DFT results

Calculations on Ti₂Mo₅ (space group C2/m, #12) with r2SCAN meta-GGA yield a mean bond length between the Ti site and its 14 nearest neighbours of 2.917 Å.